[DFT-PBE] TiTaCu2 (space group P-6m2): ΔH_f = 0.19 eV/atom
[PET-OMAD-S (machine-learned potential)] scandium arsenide (space group Fm-3m), same cell size and shape as ScS: compression modulus = 158 GPa
[DFT-r2SCAN] scheelite-type strontium molybdate (space group I4_1/a): calculated minimum vertical band gap = 4.100 eV
[DFT-PBEsol] alpha-LiAlO2 (space group R-3m), +1.6% biaxial strain in the (11-20) plane, other dimensions held: mean nearest-neighbour (NN) spacing = 1.975 Å, shortest O–X distance (X in the first shell) = 1.923 Å, longest O–neighbour distance in the first coordination sphere = 2.145 Å